{"formula": "Ba2Ir3Pt", "sg": "C2/c", "xc": "r2SCAN", "remark": "doubtful", "formation energy per atom [eV/atom]": -0.33}
{"formula": "Sr2MgGeN", "sg": "P2_1/m, monoclinic", "xc": "PBEsol", "formation energy per atom [eV/atom]": -0.58}
{"formula": "RbMgLiTe2", "sg": "I-4m2, tetragonal", "xc": "PBEsol", "formation energy per atom [eV/atom]": -1.02}
{"formula": "InSbSTe2", "sg": "Imm2, orthorhombic", "xc": "SevenNet-l3i5 (machine-learned potential)", "formation energy per atom [eV/atom]": -0.14}
{"formula": "Zr3ReAl3Si2", "sg": "P-62m, hexagonal", "xc": "PBEsol", "formation energy per atom [eV/atom]": -0.61}
{"formula": "PtPdSi2", "sg": "P4/mmm", "xc": "AM05", "remark": "doubtful: it includes the strain energy of another functional's geometry", "formation energy per atom [eV/atom]": -0.37}
{"formula": "BaPb4S5", "sg": "Immm, orthorhombic", "xc": "SOGGA", "remark": "doubtful: it includes the strain energy of another functional's geometry", "formation energy per atom [eV/atom]": -0.82}
{"formula": "Mn6Cu2In", "sg": "Immm, orthorhombic", "xc": "BLYP", "remark": "not the ground state; doubtful: it includes the strain energy of another functional's geometry", "formation energy per atom [eV/atom]": 0.33}